Calculated properties

r²SCAN with semicore states gives an O atom (bonded to 1 In, 1 Ga and 1 Zn at 1.83 to 2.07 Å) in InGaZnO$_{4}$ (amorphous) (pristine structure from quench run 4) (remark: such values missed their lab check; a learned potential made the glass) a ¹⁷O NMR quadrupolar coupling parameter C_Q of 4.71 MHz.